DFT results

[r2SCAN+rVV10] bcc Mo(110) covered by orthorhombic LaYO3(001) (remark: this method missed its lab check): electronic permittivity of the film along the normal = 4.39
[r2SCAN+rVV10] cubic RuAl(100) covered by cubic ZnGa2O4(100) (remark: this method missed its lab check): electronic permittivity of the film along the normal = 3.88
[r2SCAN+rVV10] P63/mmc BN(0001) on monolayer SnS2 (remark: this method missed its lab check): electronic permittivity of the film along the normal = 2.73
[r2SCAN+rVV10] Fm-3m ZrO2(110), distorted by relaxation, on P-6m2 WC(11-20) (remark: this method missed its lab check): electronic permittivity of the film along the normal = 5.32
[r2SCAN+rVV10] Cmc21 Si2N2O(010) on phosphorene, which rearranged (remark: this method missed its lab check): electronic permittivity of the film along the normal = 3.27
[r2SCAN+rVV10] rutile IrO2(101) covered by TiO2(101) [P42/mnm] (remark: this method missed its lab check): electronic permittivity of the film along the normal = 7.43
[r2SCAN+rVV10] cubic RuAl(100) covered by cubic MgAl2O4(100) (remark: this method missed its lab check): electronic permittivity of the film along the normal = 2.94
[r2SCAN+rVV10] P63/mmc BN(0001) on Fm-3m Au(111) (remark: this method missed its lab check): electronic permittivity of the film along the normal = 2.73
[r2SCAN+rVV10] Pca21 ZrO2(110) on Fm-3m Au(110) (remark: this method missed its lab check): electronic permittivity of the film along the normal = 5.11
[r2SCAN+rVV10] Pnma LaScO3(100) on Pm-3m FeCo(110) (remark: this method missed its lab check): electronic permittivity of the film along the normal = 4.65
[r2SCAN+rVV10] hexagonal WC(10-10) covered by tetragonal LaOCl(001) (remark: this method missed its lab check): electronic permittivity of the film along the normal = 3.95
[r2SCAN+rVV10] tetragonal WSi2(001) covered by tetragonal MgF2(100) (remark: this method missed its lab check): electronic permittivity of the film along the normal = 1.96